| Compound | Symmetry | Case | Theory | Result |
|---|---|---|---|---|
| Br1 Ca3 Cl2 P1 | #123 | - | BLYP | arithmetic mean of the Voigt and Reuss shear moduli 24.03 GPa; Hill Young's modulus EH 58.92 GPa; elastic constant C11 75.97 GPa; elastic constant C12 13.68 GPa; elastic constant C13 14.72 GPa |
| Ni2 Pd1 Ta1 | #123 | - | PET-OMat-S (machine-learned potential) | arithmetic mean of the Voigt and Reuss shear moduli 45.01 GPa; Hill Young's modulus EH 125.6 GPa; elastic constant C11 264.2 GPa; elastic constant C12 154.2 GPa; elastic constant C13 182.5 GPa; elastic constant C33 226.7 GPa |
| Bi1 H1 In1 Rb1 | #156 | on the lattice of CsInBiH | rev-vdW-DF2 | arithmetic mean of the Voigt and Reuss shear moduli 9.64 GPa; Hill Young's modulus EH 23.65 GPa; elastic constant C11 39.94 GPa; elastic constant C12 13.67 GPa; elastic constant C13 5.92 GPa; elastic constant C33 15.76 GPa |
| antifluorite potassium monoxide | - | - | AM05 | arithmetic mean of the Voigt and Reuss shear moduli 13.10 GPa; Hill Young's modulus EH 34.09 GPa; elastic constant C11 64.21 GPa; elastic constant C12 10.68 GPa; elastic constant C44 7.76 GPa |
| Ag1 Pt2 Ru3 | #8 | - | PET-OMAD-S (machine-learned potential) | arithmetic mean of the Voigt and Reuss shear moduli 108.1 GPa; Hill Young's modulus EH 283.5 GPa; Poisson's ratio from the Hill-averaged bulk and shear moduli 0.311; aggregate compressional wave velocity VP 5.055 km s⁻¹; S-wave velocity of the polycrystalline material 2.648 km s⁻¹; Debye temperature from elastic wave velocities 362.6 K |
| La2Ni2Ag | Cmmm | - | MACE-MPA-0 (machine-learned potential) | arithmetic mean of the Voigt and Reuss shear moduli 19.07 GPa; Hill Young's modulus EH 51.17 GPa; Poisson's ratio from the Hill-averaged bulk and shear moduli 0.342; aggregate compressional wave velocity VP 3.261 km s⁻¹; S-wave velocity of the polycrystalline material 1.599 km s⁻¹; Debye temperature from elastic wave velocities 189.7 K |
| KLuTe4 | P4/nbm | - | GGA-PBEsol | arithmetic mean of the Voigt and Reuss shear moduli 17.39 GPa; Hill Young's modulus EH 43.84 GPa; elastic constant C11 69.84 GPa; elastic constant C12 42.13 GPa; elastic constant C13 10.92 GPa; elastic constant C33 36.48 GPa |
| Pb7 Pt3 | #229 | - | MACE-MPA-0 (machine-learned potential) | arithmetic mean of the Voigt and Reuss shear moduli 12.09 GPa; Hill Young's modulus EH 34.12 GPa; elastic constant C11 77.67 GPa; elastic constant C12 57.10 GPa; elastic constant C44 13.47 GPa; Poisson's ratio from the Hill-averaged bulk and shear moduli 0.411 |